First-principles data

Al_Ta in a-Ni₅₀Ta₅₀, mean over sites | RPBE on r2SCAN geometries (remark: not checked against measurements; a learned potential made the glass; only 2 sites gave a value) | substitution energy (against bulk Al and bulk Ta): -0.78 eV
gaseous CH2FCl, name: chlorofluoromethane | r2SCAN-D4//ωB97X-D3(BJ) (remark: not checked against measurements) | adiabatic electron affinity (the anion is in loosely held pieces): 0.44 eV
polar orthorhombic (Pca21) HfO2 with Te on 6.25% of the cation sites, stress-free, one quasi-random Hf30Te2O64 cell, uniform polarization reversal with oxygen crossing the cation planes, through Pbcm | LDA (remark: not checked against measurements) | switching barrier: 174.2 meV per formula unit | energy of the reversed state relative to the start, with the dopants left in place: 0.1 meV per formula unit | spontaneous polarization (half the charge switched along c): 70.7 μC/cm²
wurtzite GaN with In on 16.7% of the cation sites, (0001) film at +3% biaxial strain, one quasi-random Ga40In8N48 cell | LDA (remark: not checked against measurements) | electromechanical coupling kt²: 4.8 %
the gas-phase dissociation TeH(OSiMe3) → TeH + OSiMe3 | PBE0-D3(BJ)//ωB97X-D3(BJ) (remark: not checked against measurements) | bond dissociation energy at 0 K: 2.53 eV
amorphous carbon-doped silicon oxide (SiCOH) with a methyl/Si molar ratio of unity (represented by Si₂₂C₂₂O₃₃H₆₆), reaction Si-O + HBr → Si-Br + H-O of one molecule with one Si-O bond, at one 1.64 Å bond picked for a low transition state, with the attacked Si bonded to O at 1.61, O at 1.64, O at 1.64 and C at 1.84 Å, and the leaving O to 2 Si at an angle of 127° to the bond, before the molecule comes | r2SCAN+rVV10 (remark: the glass is a bond-switching model) | Bader charge of the attacked Si: 3.15 e | Bader charge of the leaving O: -1.64 e
isolated Sr⁰–Ba⁰ atom pair, lowest electronic state found, relative to the separate atoms | scalar-relativistic CCSD(T) (remark: not checked against measurements) | interaction energy (0.35 Å apart): 8229.6 eV | interaction energy (0.4 Å apart): 5635.9 eV | interaction energy (0.45 Å apart): 4034.5 eV | interaction energy (0.5 Å apart): 2998.2 eV | interaction energy (0.6 Å apart): 1744.2 eV | interaction energy (0.7 Å apart): 1032.3 eV
clean (0001) face of Al₂O₃ in the alpha phase, surface Al atom (bonded to 3 O, and to O of the adsorbate; 0.5 Å above the adsorbate-free surface's top heavy atom) beside reacted acetic acid (split into C2H3O2 (on Al) and H (on O)), coverage 0.73 per nm² | HSE06 ΔSCF on r2SCAN+rVV10 geometries (remark: its calibration, in a metal, may not carry over; other products may be lower) | core-level Al 2p3/2 binding energy (from the vacuum level of the adsorbate-free surface, calibrated to one measured line): 78.73 eV
α-quartz SiO₂ (space group P3₂21, #154), As_Si–Hᵢ pair, charge +1, spin 1/2, about C1 symmetry, nucleus: O with 1 Si at 1.65 Å and 1 As at 1.72 Å, 1.72 Å from the atom with the most spin | r2SCAN on HSE06 geometries (remark: this charge is never the stable one; in a test radical the isotropic part was over 25% off the all-electron value) | isotropic ¹⁷O hyperfine coupling a: -47.9 MHz | axial ¹⁷O hyperfine coupling b (A∥ = a + 2b): -7.79 MHz
zinc-blende-type ZnO alloyed with Be at a cation fraction of 8.33%, stress-free, one quasi-random Zn44Be4O48 cell | r²SCAN (remark: not checked against measurements) | energy relative to the wurtzite phase: 16.1 meV per formula unit
fourth intermediate in the aqueous cleavage of the Si-N bond of Si(NH2)2(OH)-N(SiH3)2 (a cluster model of silicon nitride) by HF with H3O⁺, 3 further explicit waters, etchant at 1 mol/L, its parts already together, associative path; at this point: adduct | B3LYP-D4/C-PCM | Si-N distance (bond to the leaving group): 1.823 Å | Si-F distance (new bond): 1.716 Å | angle between the new bond and the bond to the leaving group: 91 degrees
a-GaZnO (Ga:Zn = 1:5), Zn atom (bonded to 4 O; 3.84 Å from the defect) at interstitial H (charge -1; as H on metal; nearest metals Zn at 1.6 Å, Zn at 1.7 Å, Zn at 2.2 Å, Zn at 2.8 Å and Zn at 3.2 Å) | LAK on r2SCAN geometries (remark: such values missed their lab check; a learned potential made the glass; usually not the lowest form at this charge; includes a lasting rearrangement of the glass) | quadrupole coupling C_Q of ⁶⁷Zn: 30.6 MHz